| compound | symmetry | case | functional | remark | result |
|---|---|---|---|---|---|
| Ge3SiO8 | P2 | under biaxial strain of -0.5% in the (001) plane | PBE0@PBE | - | calculated minimum direct band gap 5.346 eV |
| Bi3SbSTe5 | P1 | - | PET-OMat-S+D3(BJ) (machine-learned potential) | without LO-TO splitting | highest phonon wavenumber at q = 0 (without LO–TO splitting) 217 1/cm |